DFT results

| Formula | Case | Theory | Minimum adsorbate–surface H–Ir distance [angstrom] |
|---|---|---|---|
| H* on Ir(111) with 7.8 pre-adsorbed NH* per nm² | 1.03 nm² cell | rev-vdW-DF2 | 1.61 |